1. amorphous Ga-Zn oxide (Ga:Zn = 5:1), O atom (bonded to 3 Ga; 3.53 Å from the defect) at an O vacancy (charge +2; the missing O was bonded to 3 Ga; nearest metals Ga at 1.9 Å, Ga at 2.2 Å, Ga at 2.3 Å, Ga at 3.0 Å and Ga at 3.5 Å): HSE06 on r2SCAN geometries (remark: such values missed their lab check; a learned potential made the glass) ¹⁷O quadrupolar coupling constant C_Q 4.00 MHz